the reaction MoCl* → Mo* + Cl* on Si-terminated Mo3Si(110) precovered with 5.9 Si per nm² (1.35 nm² cell) was studied in rev-vdW-DF2 (remark: the surface itself rearranges), where its Mo-Cl distance in the transition state (breaking bond) equals 3.05 Å, its magnitude of the transition state's imaginary frequency (rigid slab) equals 69 cm-1, its net Bader charge on the adsorbate in the transition state equals -0.49 e and its zero-point correction to the forward barrier equals 0.00 eV.